Relaxed structures from a DFT study of Mn substituting for Si at the coincidence interface of C54 TiSi2(001) with Ti-terminated TiN(111)

They can include metastable forms and reference structures, such as a clean host or a free molecule. Learned potentials proposed many of the starting structures, and made any amorphous part.

A periodic cell (MnN57Si83Ti118, net moment 3.7 μB), relaxed in r2SCAN with the first 59 atoms held:
259
Lattice="11.873 4.1324 0 2.3153 12.3972 0 -0.4881 -0.3071 22.7451" pbc="T T T"
N 1.489 0.721 18.71
N 5.993 2.881 18.668
N 3.136 3.07 18.7
N 7.623 5.269 18.695
N 4.684 5.479 18.718
N 9.222 7.666 18.739
N 3.45 8.088 18.72
N 10.833 10.036 18.676
N 7.937 10.29 18.726
N 2.166 10.709 18.737
N 12.441 12.46 18.709
N 9.554 12.662 18.678
N 6.671 12.865 18.701
N 11.152 15.067 18.676
N 10.489 5.062 18.759
N 1.853 5.725 18.753
N 12.097 7.457 18.769
N 6.315 7.886 18.763
N 5.061 10.464 18.775
Ti 6.109 4.567 19.762
Ti 10.93 11.698 19.77
Ti 0.026 -0.016 19.913
Ti 4.564 2.109 19.883
Ti 1.655 2.391 19.912
Ti 8.968 4.285 19.94
Ti 7.717 6.919 19.888
Ti 4.81 7.104 19.927
Ti 12.232 9.164 19.925
Ti 9.324 9.356 19.869
Ti 3.497 9.743 19.923
Ti 8.077 11.992 19.931
Ti 5.141 12.143 19.874
Ti 12.467 14.15 19.894
Ti 9.672 14.332 19.906
Ti 3.227 4.673 19.955
Ti 10.572 6.721 20.025
Ti 1.941 7.447 19.95
Ti 6.492 9.552 20.028
Si 1.203 1.204 22.134
Si 3.486 2.709 22.093
Si 8.522 5.519 22.101
Si 6.182 6.657 22.086
Si 1.659 9.376 22.079
Si 10.833 9.557 22.088
Si 8.543 10.79 22.101
Si 3.856 11.013 22.117
Si 8.488 13.602 22.071
Si 10.798 15.091 22.109
Si 3.765 5.577 22.229
Si 1.316 6.602 22.236
Ti 6.071 3.892 22.257
Ti 1.279 3.96 22.319
Ti 10.782 3.991 22.339
Ti 3.899 8.213 22.34
Ti 8.494 8.15 22.325
Ti 6.212 12.269 22.303
Ti 10.915 12.4 22.256
Si 10.831 6.714 22.496
Si 6.184 9.599 22.482
Ti 5.404 2.256 1.534
Ti 12.542 14.664 1.539
Si 3.064 3.673 1.632
Si 7.841 3.661 1.6
Si 5.349 5.002 1.608
Ti 7.784 6.391 1.621
Si 3.018 9.111 1.633
Ti 10.167 10.529 1.604
Si 3.053 11.902 1.623
Si 12.594 11.925 1.604
Si 5.332 13.271 1.593
Si 10.095 13.271 1.584
Ti 0.696 2.234 1.712
Si 10.11 5.038 1.68
Ti 3.033 6.39 1.682
Si 5.464 7.772 1.714
Si 10.161 7.785 1.724
Si 7.79 9.124 1.719
Si 12.482 9.134 1.668
Ti 5.379 10.543 1.703
Si 7.829 11.876 1.662
Si 5.433 3.642 3.746
Si 12.437 13.291 3.741
Si 0.603 0.841 3.801
Ti 3.018 2.259 3.757
Si 10.187 3.647 3.769
Si 0.661 3.665 3.777
Si 2.975 5.001 3.788
Si 7.715 4.984 3.785
Ti 5.378 6.368 3.803
Ti 10.125 6.391 3.829
Si 3.029 7.787 3.795
Si 7.782 7.77 3.827
Si 5.349 9.124 3.808
Si 10.076 9.166 3.789
Ti 2.986 10.53 3.774
Ti 7.744 10.538 3.816
Ti 12.492 10.552 3.765
Si 5.405 11.949 3.801
Si 10.153 11.952 3.752
Si 7.68 13.278 3.751
Ti 10.093 14.665 3.756
Si 4.257 1.619 5.905
Si 1.779 2.93 5.867
Si 6.54 2.955 5.915
Ti 4.187 4.332 5.918
Ti 8.961 4.333 5.942
Si 6.618 5.713 5.94
Si 11.37 5.71 5.938
Si 1.828 5.752 5.882
Si 4.148 7.09 5.913
Ti 1.797 8.514 5.904
Ti 11.3 8.475 5.87
Si 4.201 9.876 5.891
Si 8.939 9.87 5.949
Si 6.519 11.22 5.949
Si 11.262 11.248 5.877
Ti 4.159 12.615 5.916
Ti 8.906 12.615 5.907
Si 11.332 14.003 5.91
Si 13.622 15.363 5.931
Si 8.891 7.064 5.963
Ti 6.555 8.468 5.962
Si 11.255 9.884 7.938
Ti 1.799 4.319 7.96
Si 1.712 7.106 7.998
Si 11.204 7.118 7.974
Ti 4.138 8.492 8.019
Si 4.122 11.223 7.996
Si 8.874 11.237 8.039
Si 8.958 14.013 8.045
Si 1.85 1.643 8.051
Si 4.117 2.941 8.087
Ti 6.548 4.33 8.13
Ti 11.357 4.36 8.134
Si 4.151 5.75 8.054
Si 8.992 5.721 8.114
Si 6.473 7.069 8.093
Ti 8.883 8.494 8.12
Si 1.844 9.891 8.071
Si 6.527 9.913 8.089
Ti 6.516 12.63 8.064
Ti 11.244 12.601 8.083
Si 11.247 15.297 8.088
Si 12.431 9.174 9.907
Mn 7.666 10.752 10.042
Ti 0.455 2.446 10.083
Ti 5.534 2.589 10.138
Ti 2.804 6.339 10.098
Si 5.254 7.811 10.133
Ti 10.164 10.493 10.116
Ti 7.558 6.032 10.17
Ti 5.129 10.47 10.166
Ti 12.604 14.799 10.165
Si 7.948 3.444 10.331
Si 2.824 3.588 10.294
Si 2.869 8.938 10.302
Si 4.092 12.78 10.265
Si 9.396 12.865 10.276
Si 10.165 5.069 10.351
Si 4.999 5.233 10.413
Si 10.228 7.945 10.354
Si 12.408 12.095 10.367
Si 7.85 8.547 10.493
Si 6.577 12.818 10.575
Ti 0.007 0.002 12.409
Ti 12.178 9.078 12.393
Ti 1.661 2.348 12.499
Ti 9.019 4.318 12.527
Ti 6.189 4.509 12.544
Ti 3.301 4.766 12.509
Ti 10.607 6.665 12.512
Ti 4.864 7.071 12.49
Ti 1.974 7.395 12.534
Ti 6.474 9.508 12.509
Ti 10.948 11.754 12.533
Ti 8.11 11.935 12.47
Ti 9.706 14.357 12.474
Ti 4.499 2.125 12.574
Ti 7.757 6.961 12.641
Ti 9.328 9.325 12.564
Ti 3.606 9.773 12.574
Ti 5.207 12.118 12.596
Ti 12.607 14.083 12.623
N 1.737 4.041 13.647
N 3 1.405 13.719
N 0.131 1.627 13.69
N 7.523 3.591 13.736
N 4.634 3.817 13.716
N 9.127 5.99 13.745
N 6.241 6.199 13.733
N 3.351 6.425 13.716
N 10.73 8.369 13.702
N 4.967 8.787 13.706
N 2.113 9.028 13.741
N 12.338 10.761 13.662
N 9.462 10.997 13.716
N 6.596 11.191 13.711
N 3.673 11.435 13.714
N 11.07 13.399 13.712
N 8.201 13.595 13.705
N 12.716 15.78 13.724
N 7.841 8.617 13.778
Ti 1.497 0.689 14.936
Ti 6.004 2.873 14.925
Ti 3.105 3.082 14.934
Ti 10.496 5.043 14.941
Ti 4.735 5.476 14.938
Ti 1.84 5.687 14.902
Ti 12.116 7.446 14.906
Ti 10.856 10.047 14.912
Ti 5.082 10.469 14.949
Ti 12.465 12.437 14.943
Ti 9.58 12.668 14.923
Ti 11.188 15.047 14.946
Ti 7.622 5.262 14.956
Ti 9.239 7.665 14.97
Ti 6.334 7.878 14.966
Ti 3.465 8.087 14.952
Ti 7.954 10.271 14.953
Ti 2.209 10.707 14.954
Ti 6.687 12.866 14.951
N 0 -0.019 16.23
N 4.491 2.146 16.2
N 1.609 2.371 16.213
N 9.005 4.332 16.219
N 6.105 4.545 16.206
N 3.218 4.759 16.202
N 10.62 6.714 16.221
N 7.734 6.936 16.233
N 4.839 7.152 16.228
N 1.962 7.363 16.212
N 12.225 9.103 16.203
N 9.343 9.32 16.221
N 6.456 9.538 16.238
N 3.579 9.758 16.233
N 10.951 11.711 16.2
N 8.067 11.936 16.213
N 5.19 12.147 16.221
N 12.578 14.114 16.218
N 9.688 14.326 16.203
Ti 2.985 1.426 17.49
Ti 0.119 1.656 17.517
Ti 7.498 3.606 17.464
Ti 4.594 3.823 17.471
Ti 1.726 4.043 17.508
Ti 9.114 5.995 17.519
Ti 6.212 6.221 17.485
Ti 3.337 6.423 17.503
Ti 10.731 8.377 17.504
Ti 7.823 8.598 17.526
Ti 4.955 8.827 17.536
Ti 2.061 9.04 17.499
Ti 12.34 10.772 17.472
Ti 9.442 10.981 17.466
Ti 6.564 11.202 17.517
Ti 3.688 11.434 17.497
Ti 11.067 13.392 17.468
Ti 8.19 13.603 17.474
Ti 12.689 15.787 17.51

A periodic cell (MnN57Si83Ti118, net moment 2.6 μB), relaxed in r2SCAN with the first 59 atoms held:
259
Lattice="11.873 4.1324 0 2.3153 12.3972 0 -0.4881 -0.3071 22.7451" pbc="T T T"
N 1.489 0.721 18.71
N 5.993 2.881 18.668
N 3.136 3.07 18.7
N 7.623 5.269 18.695
N 4.684 5.479 18.718
N 9.222 7.666 18.739
N 3.45 8.088 18.72
N 10.833 10.036 18.676
N 7.937 10.29 18.726
N 2.166 10.709 18.737
N 12.441 12.46 18.709
N 9.554 12.662 18.678
N 6.671 12.865 18.701
N 11.152 15.067 18.676
N 10.489 5.062 18.759
N 1.853 5.725 18.753
N 12.097 7.457 18.769
N 6.315 7.886 18.763
N 5.061 10.464 18.775
Ti 6.109 4.567 19.762
Ti 10.93 11.698 19.77
Ti 0.026 -0.016 19.913
Ti 4.564 2.109 19.883
Ti 1.655 2.391 19.912
Ti 8.968 4.285 19.94
Ti 7.717 6.919 19.888
Ti 4.81 7.104 19.927
Ti 12.232 9.164 19.925
Ti 9.324 9.356 19.869
Ti 3.497 9.743 19.923
Ti 8.077 11.992 19.931
Ti 5.141 12.143 19.874
Ti 12.467 14.15 19.894
Ti 9.672 14.332 19.906
Ti 3.227 4.673 19.955
Ti 10.572 6.721 20.025
Ti 1.941 7.447 19.95
Ti 6.492 9.552 20.028
Si 1.203 1.204 22.134
Si 3.486 2.709 22.093
Si 8.522 5.519 22.101
Si 6.182 6.657 22.086
Si 1.659 9.376 22.079
Si 10.833 9.557 22.088
Si 8.543 10.79 22.101
Si 3.856 11.013 22.117
Si 8.488 13.602 22.071
Si 10.798 15.091 22.109
Si 3.765 5.577 22.229
Si 1.316 6.602 22.236
Ti 6.071 3.892 22.257
Ti 1.279 3.96 22.319
Ti 10.782 3.991 22.339
Ti 3.899 8.213 22.34
Ti 8.494 8.15 22.325
Ti 6.212 12.269 22.303
Ti 10.915 12.4 22.256
Si 10.831 6.714 22.496
Si 6.184 9.599 22.482
Ti 5.414 2.241 1.529
Ti 12.553 14.645 1.534
Si 7.855 3.639 1.596
Si 3.073 3.652 1.626
Si 5.359 4.984 1.607
Ti 7.796 6.365 1.615
Si 3.027 9.093 1.637
Ti 10.177 10.505 1.597
Si 3.06 11.883 1.625
Si 7.841 11.857 1.644
Si 12.604 11.906 1.597
Si 5.343 13.255 1.594
Si 10.107 13.252 1.583
Ti 0.702 2.212 1.716
Si 10.121 5.011 1.69
Ti 3.042 6.371 1.68
Si 5.475 7.75 1.701
Si 10.165 7.758 1.722
Si 7.8 9.099 1.71
Si 12.494 9.108 1.677
Ti 5.386 10.524 1.7
Si 5.481 3.614 3.745
Si 10.213 11.92 3.733
Si 7.724 13.257 3.728
Si 12.48 13.266 3.737
Si 0.645 0.813 3.819
Ti 3.057 2.236 3.755
Si 0.716 3.636 3.792
Si 10.237 3.616 3.779
Si 3.03 4.97 3.783
Si 7.766 4.952 3.783
Ti 5.432 6.339 3.795
Ti 10.183 6.352 3.832
Si 7.835 7.735 3.801
Si 3.08 7.757 3.79
Si 5.393 9.104 3.8
Si 10.148 9.133 3.781
Ti 3.028 10.502 3.783
Ti 7.797 10.511 3.786
Ti 12.546 10.528 3.759
Si 5.438 11.925 3.789
Ti 10.138 14.636 3.755
Si 4.315 1.586 5.871
Si 1.83 2.863 5.905
Si 6.593 2.917 5.921
Ti 4.235 4.294 5.921
Ti 9.008 4.297 5.948
Si 1.872 5.668 5.869
Si 6.664 5.654 5.945
Si 4.199 7.037 5.905
Si 8.943 7.008 5.938
Ti 6.604 8.402 5.913
Ti 11.354 8.416 5.896
Ti 1.847 8.464 5.889
Si 4.25 9.821 5.905
Si 9.006 9.811 5.876
Si 6.565 11.17 5.882
Si 11.33 11.203 5.876
Ti 4.216 12.553 5.932
Ti 8.976 12.575 5.859
Si 11.389 13.975 5.911
Si 11.43 5.671 5.965
Si 13.667 15.309 5.962
Si 1.825 7.04 7.915
Ti 1.877 4.25 7.997
Ti 4.235 8.428 8.017
Ti 8.953 8.45 8.018
Si 6.653 9.828 7.985
Si 11.37 9.819 7.971
Si 8.994 11.16 7.966
Ti 6.599 12.575 7.971
Si 9.037 13.919 8.006
Si 1.956 1.515 8.088
Si 4.201 2.905 8.071
Si 4.193 5.712 8.092
Si 9.006 5.72 8.124
Si 6.489 7.005 8.052
Si 11.289 7.096 8.077
Si 1.94 9.801 8.112
Si 4.222 11.133 8.067
Ti 11.368 12.561 8.087
Si 11.281 15.285 8.098
Ti 6.562 4.289 8.162
Ti 11.413 4.286 8.168
Si 7.857 11.894 9.934
Si 12.187 8.697 9.977
Ti 0.595 2.017 10.143
Ti 5.565 2.238 10.098
Ti 2.567 6.12 10.082
Ti 5.559 10.536 10.116
Ti 10.23 10.469 10.122
Ti 7.617 6.178 10.175
Si 5.624 7.95 10.198
Ti 12.62 14.843 10.178
Si 2.881 3.418 10.346
Si 7.858 3.536 10.334
Mn 9.963 7.661 10.275
Si 3.096 8.749 10.292
Si 5.63 13.261 10.297
Si 4.988 5.144 10.372
Si 10.098 5.131 10.393
Si 7.899 9.022 10.386
Si 3.33 11.697 10.355
Si 12.44 12.159 10.432
Si 10.084 13.089 10.367
Ti 8.088 11.958 12.411
Ti 4.439 2.157 12.52
Ti 6.182 4.522 12.524
Ti 3.282 4.79 12.507
Ti 4.836 7.101 12.453
Ti 1.979 7.433 12.515
Ti 12.209 9.146 12.453
Ti 6.437 9.514 12.537
Ti 3.562 9.855 12.497
Ti 5.13 12.138 12.524
Ti 9.679 14.378 12.507
Ti -0.08 0.019 12.556
Ti 1.645 2.388 12.577
Ti 8.983 4.32 12.552
Ti 10.615 6.681 12.552
Ti 7.748 6.983 12.606
Ti 9.344 9.32 12.585
Ti 10.94 11.748 12.58
Ti 12.549 14.094 12.639
N 2.982 1.415 13.729
N 4.62 3.828 13.698
N 1.729 4.069 13.675
N 9.111 6.005 13.744
N 6.225 6.218 13.703
N 3.34 6.449 13.709
N 10.736 8.383 13.704
N 4.938 8.811 13.681
N 2.096 9.058 13.727
N 12.348 10.792 13.696
N 9.432 11.003 13.712
N 6.568 11.213 13.676
N 3.654 11.465 13.745
N 11.042 13.402 13.746
N 8.168 13.609 13.686
N 0.121 1.662 13.757
N 7.498 3.604 13.759
N 7.836 8.624 13.767
N 12.67 15.783 13.77
Ti 5.976 2.882 14.918
Ti 3.102 3.103 14.942
Ti 7.602 5.284 14.949
Ti 4.733 5.496 14.922
Ti 1.842 5.705 14.915
Ti 12.102 7.467 14.945
Ti 3.459 8.111 14.937
Ti 10.844 10.056 14.926
Ti 7.939 10.284 14.937
Ti 5.063 10.488 14.931
Ti 9.553 12.666 14.924
Ti 6.67 12.873 14.911
Ti 1.487 0.711 14.954
Ti 10.479 5.061 14.974
Ti 9.227 7.682 14.971
Ti 6.326 7.887 14.954
Ti 2.193 10.712 14.964
Ti 12.452 12.443 14.956
Ti 11.171 15.059 14.967
N -0.01 -0.01 16.243
N 4.483 2.148 16.197
N 1.608 2.382 16.23
N 8.987 4.342 16.229
N 6.095 4.551 16.201
N 3.219 4.772 16.207
N 10.61 6.726 16.237
N 7.722 6.947 16.231
N 4.831 7.161 16.219
N 1.962 7.377 16.215
N 12.222 9.121 16.217
N 9.33 9.332 16.223
N 6.443 9.545 16.228
N 3.574 9.765 16.23
N 10.94 11.723 16.207
N 8.05 11.94 16.207
N 5.186 12.152 16.218
N 12.566 14.121 16.23
N 9.669 14.33 16.205
Ti 2.985 1.428 17.489
Ti 0.115 1.661 17.531
Ti 7.49 3.61 17.466
Ti 4.591 3.827 17.469
Ti 1.726 4.048 17.514
Ti 9.107 6.001 17.521
Ti 6.206 6.226 17.482
Ti 3.337 6.427 17.501
Ti 10.726 8.382 17.511
Ti 7.817 8.602 17.523
Ti 4.952 8.83 17.532
Ti 2.059 9.044 17.501
Ti 12.338 10.778 17.476
Ti 9.437 10.983 17.466
Ti 6.562 11.204 17.511
Ti 3.684 11.435 17.498
Ti 11.06 13.395 17.475
Ti 8.183 13.604 17.472
Ti 12.683 15.79 17.52

A periodic cell (MnN57Si83Ti118, net moment 2.4 μB), relaxed in r2SCAN with the first 59 atoms held:
259
Lattice="11.873 4.1324 0 2.3153 12.3972 0 -0.4881 -0.3071 22.7451" pbc="T T T"
N 1.489 0.721 18.71
N 5.993 2.881 18.668
N 3.136 3.07 18.7
N 7.623 5.269 18.695
N 4.684 5.479 18.718
N 9.222 7.666 18.739
N 3.45 8.088 18.72
N 10.833 10.036 18.676
N 7.937 10.29 18.726
N 2.166 10.709 18.737
N 12.441 12.46 18.709
N 9.554 12.662 18.678
N 6.671 12.865 18.701
N 11.152 15.067 18.676
N 10.489 5.062 18.759
N 1.853 5.725 18.753
N 12.097 7.457 18.769
N 6.315 7.886 18.763
N 5.061 10.464 18.775
Ti 6.109 4.567 19.762
Ti 10.93 11.698 19.77
Ti 0.026 -0.016 19.913
Ti 4.564 2.109 19.883
Ti 1.655 2.391 19.912
Ti 8.968 4.285 19.94
Ti 7.717 6.919 19.888
Ti 4.81 7.104 19.927
Ti 12.232 9.164 19.925
Ti 9.324 9.356 19.869
Ti 3.497 9.743 19.923
Ti 8.077 11.992 19.931
Ti 5.141 12.143 19.874
Ti 12.467 14.15 19.894
Ti 9.672 14.332 19.906
Ti 3.227 4.673 19.955
Ti 10.572 6.721 20.025
Ti 1.941 7.447 19.95
Ti 6.492 9.552 20.028
Si 1.203 1.204 22.134
Si 3.486 2.709 22.093
Si 8.522 5.519 22.101
Si 6.182 6.657 22.086
Si 1.659 9.376 22.079
Si 10.833 9.557 22.088
Si 8.543 10.79 22.101
Si 3.856 11.013 22.117
Si 8.488 13.602 22.071
Si 10.798 15.091 22.109
Si 3.765 5.577 22.229
Si 1.316 6.602 22.236
Ti 6.071 3.892 22.257
Ti 1.279 3.96 22.319
Ti 10.782 3.991 22.339
Ti 3.899 8.213 22.34
Ti 8.494 8.15 22.325
Ti 6.212 12.269 22.303
Ti 10.915 12.4 22.256
Si 10.831 6.714 22.496
Si 6.184 9.599 22.482
Ti 5.422 2.256 1.525
Ti 12.561 14.662 1.533
Si 3.082 3.67 1.626
Si 7.864 3.661 1.593
Si 5.37 5 1.611
Ti 7.805 6.384 1.619
Si 3.037 9.112 1.636
Ti 10.185 10.522 1.596
Si 3.068 11.9 1.624
Si 7.849 11.873 1.645
Si 12.61 11.923 1.596
Si 5.35 13.271 1.596
Si 10.115 13.268 1.581
Ti 0.71 2.229 1.718
Si 10.131 5.032 1.69
Ti 3.051 6.388 1.681
Si 5.484 7.77 1.704
Si 10.174 7.777 1.722
Si 7.807 9.118 1.713
Si 12.502 9.124 1.676
Ti 5.396 10.542 1.702
Si 5.497 3.633 3.742
Si 10.221 11.938 3.726
Si 7.733 13.278 3.723
Si 12.496 13.289 3.731
Ti 10.149 14.662 3.746
Si 0.662 0.834 3.823
Ti 3.073 2.258 3.755
Si 10.246 3.641 3.772
Si 0.728 3.655 3.793
Si 3.041 4.993 3.784
Si 7.775 4.977 3.792
Ti 5.442 6.362 3.797
Ti 10.194 6.381 3.834
Si 3.091 7.782 3.79
Si 7.845 7.757 3.813
Si 5.405 9.128 3.807
Si 10.157 9.156 3.783
Ti 3.04 10.525 3.782
Ti 7.808 10.53 3.792
Ti 12.562 10.544 3.755
Si 5.45 11.945 3.796
Si 11.33 11.212 5.846
Ti 8.986 12.606 5.847
Si 4.333 1.617 5.878
Si 1.851 2.904 5.899
Si 6.612 2.936 5.926
Ti 4.266 4.329 5.908
Ti 9.023 4.326 5.948
Si 1.896 5.715 5.876
Si 4.215 7.073 5.905
Ti 6.618 8.437 5.93
Ti 1.855 8.491 5.888
Ti 11.365 8.451 5.892
Si 9.012 9.824 5.9
Si 4.266 9.86 5.909
Si 6.584 11.201 5.894
Ti 4.24 12.595 5.946
Si 11.388 14.012 5.885
Si 13.685 15.358 5.947
Si 6.682 5.701 5.956
Si 11.444 5.706 5.962
Si 8.953 7.047 5.957
Ti 1.898 4.31 7.991
Si 1.832 7.074 7.962
Si 11.317 7.111 8.042
Ti 4.257 8.465 8.015
Si 6.676 9.865 8
Si 11.376 9.876 7.968
Si 9.016 11.221 7.961
Ti 6.587 12.619 7.983
Ti 11.409 12.58 7.99
Si 9.065 13.902 8.034
Si 1.958 1.587 8.105
Si 4.225 2.956 8.058
Si 4.252 5.747 8.064
Si 9.063 5.726 8.111
Si 6.552 7.068 8.113
Ti 8.988 8.466 8.095
Si 1.964 9.859 8.059
Si 4.235 11.176 8.078
Si 11.339 15.299 8.106
Ti 6.614 4.331 8.157
Ti 11.45 4.335 8.165
Si 8.065 12.172 9.938
Si 12.473 9.061 9.951
Ti 0.584 2.273 10.135
Ti 5.586 2.404 10.101
Ti 2.86 6.332 10.097
Ti 10.196 10.541 10.113
Ti 5.624 10.657 10.116
Ti 7.752 6.225 10.189
Si 5.494 7.999 10.236
Si 2.992 8.953 10.199
Ti 12.709 14.826 10.176
Si 2.93 3.529 10.322
Si 10.14 7.898 10.347
Si 3.375 11.867 10.346
Si 5.682 13.345 10.33
Mn 10.287 13.305 10.27
Si 7.929 3.49 10.355
Si 10.187 5.076 10.374
Si 5.118 5.213 10.373
Si 7.862 9.101 10.367
Si 12.455 12.097 10.388
Ti 12.173 9.099 12.412
Ti 8.06 11.913 12.429
Ti 4.444 2.15 12.53
Ti 6.19 4.514 12.544
Ti 3.291 4.789 12.516
Ti 10.595 6.674 12.509
Ti 4.844 7.08 12.492
Ti 1.976 7.418 12.526
Ti 6.43 9.49 12.515
Ti 3.567 9.853 12.472
Ti 5.137 12.14 12.53
Ti 9.668 14.373 12.547
Ti -0.083 0.021 12.551
Ti 1.651 2.386 12.564
Ti 8.995 4.342 12.552
Ti 7.731 6.963 12.633
Ti 9.34 9.304 12.575
Ti 10.943 11.732 12.567
Ti 12.535 14.081 12.618
N 2.984 1.411 13.734
N 0.119 1.662 13.736
N 4.621 3.821 13.704
N 1.729 4.064 13.666
N 6.223 6.205 13.729
N 3.337 6.442 13.721
N 10.725 8.37 13.716
N 4.933 8.805 13.687
N 2.096 9.056 13.712
N 12.34 10.773 13.677
N 9.436 10.993 13.705
N 6.556 11.198 13.679
N 3.651 11.455 13.734
N 11.036 13.392 13.744
N 8.164 13.593 13.684
N 7.507 3.599 13.764
N 9.107 6.004 13.758
N 7.829 8.618 13.768
N 12.669 15.775 13.759
Ti 5.977 2.876 14.93
Ti 3.103 3.097 14.943
Ti 4.726 5.487 14.938
Ti 1.836 5.702 14.91
Ti 12.1 7.455 14.931
Ti 3.452 8.102 14.935
Ti 10.842 10.056 14.92
Ti 7.933 10.279 14.936
Ti 5.064 10.482 14.925
Ti 12.45 12.443 14.949
Ti 9.552 12.657 14.922
Ti 6.675 12.87 14.916
Ti 1.488 0.704 14.95
Ti 10.48 5.059 14.967
Ti 7.599 5.268 14.962
Ti 9.222 7.674 14.972
Ti 6.325 7.886 14.962
Ti 2.189 10.702 14.954
Ti 11.175 15.054 14.969
N -0.01 -0.014 16.237
N 4.481 2.143 16.201
N 1.604 2.378 16.224
N 8.991 4.338 16.231
N 6.094 4.547 16.211
N 3.213 4.767 16.209
N 10.61 6.723 16.234
N 7.721 6.945 16.236
N 4.827 7.159 16.223
N 1.958 7.372 16.213
N 12.218 9.115 16.212
N 9.329 9.328 16.221
N 6.441 9.543 16.23
N 3.572 9.763 16.227
N 10.941 11.716 16.204
N 8.05 11.935 16.207
N 5.181 12.147 16.217
N 12.567 14.118 16.227
N 9.671 14.324 16.207
Ti 2.984 1.426 17.488
Ti 0.115 1.659 17.529
Ti 7.491 3.608 17.47
Ti 4.591 3.824 17.47
Ti 1.724 4.046 17.513
Ti 9.107 5.999 17.521
Ti 6.205 6.225 17.485
Ti 3.335 6.426 17.504
Ti 10.726 8.38 17.508
Ti 7.818 8.602 17.526
Ti 4.949 8.829 17.532
Ti 2.058 9.043 17.498
Ti 12.337 10.776 17.475
Ti 9.437 10.982 17.466
Ti 6.559 11.203 17.51
Ti 3.681 11.434 17.499
Ti 11.061 13.392 17.472
Ti 8.183 13.602 17.474
Ti 12.684 15.788 17.517
